First-principles data

When ordered TiTa0.5Nb3.5Te8 in P-6m2 is calculated with r2SCAN+rVV10 (remark: the magnetic order is undecided), the magnetic moment is 0.00 μB/atom.
We ran r²SCAN on NaOsO3 in R-3 and found that its magnetic moment is 0.00 μB/atom.
We ran r²SCAN on CrRu3O8 in Cmmm and found that its magnetic moment is 0.03 μB/atom.
We ran r²SCAN on GdV in P-3m1 (remark: the magnetic order is undecided) and found that its magnetic moment is 4.03 μB/atom.
We ran r²SCAN on Co5GaB2 in Immm and found that its magnetic moment is 0.75 μB/atom.
When PtS in R-3c is calculated with HSE, the magnetic moment is 0.00 μB/atom.
When Ti5VCrSb in Pmm2 is calculated with r²SCAN, the magnetic moment is 0.00 μB/atom.
When TcCo2Zn in I4/mmm is calculated with GGA-PBEsol, the magnetic moment is 0.15 μB/atom.
We ran r²SCAN on BaCr5Fe3 in Amm2 (remark: the magnetic order is undecided) and found that its magnetic moment is 0.00 μB/atom.
When RaBa4CaIn4NOF25 in Pm is calculated with r²SCAN, the magnetic moment is 0.00 μB/atom.
When Bi2IrO5 in P21/c is calculated with r2SCAN+rVV10, the magnetic moment is 0.00 μB/atom.
We ran r2SCAN+rVV10 on RePdP2 in Pnma and found that its magnetic moment is 0.00 μB/atom.
When Zr2CuSi in Pnma is calculated with r²SCAN, the magnetic moment is 0.00 μB/atom.
When Rb2SrMn4P4 in R-3m is calculated with r2SCAN+rVV10, the magnetic moment is 0.00 μB/atom.
When Co8(AsPO7)(P2O7)3 in P1 is calculated with r2SCAN+U (remark: the magnetic order is undecided), the magnetic moment is 0.00 μB/atom.
When FeIrGa in Imm2 is calculated with r2SCAN+rVV10, the magnetic moment is 1.13 μB/atom.
We ran r2SCAN+rVV10 on Ta3Au2Se in P4/nmm and found that its magnetic moment is 0.00 μB/atom.
When TiNi4P2 in P4_2/mnm is calculated with r²SCAN (remark: the magnetic order is undecided), the magnetic moment is 0.10 μB/atom.
When Hf2TiO5 in Pnma is calculated with r2SCAN+U, the magnetic moment is 0.00 μB/atom.
We ran r²SCAN on La3ScGe3 in Cc (remark: the magnetic order is undecided) and found that its magnetic moment is 0.09 μB/atom.
When HfTa2W4 in C2/m is calculated with r²SCAN, the magnetic moment is 0.00 μB/atom.
When SrGaO in R-3m is calculated with r²SCAN, the magnetic moment is 0.00 μB/atom.
We ran r²SCAN on Cs5GeO3(NH)(NH2) in C2/m and found that its magnetic moment is 0.00 μB/atom.
We ran HSE on Cs2NiFeO4 in P-1 and found that its magnetic moment is 0.00 μB/atom.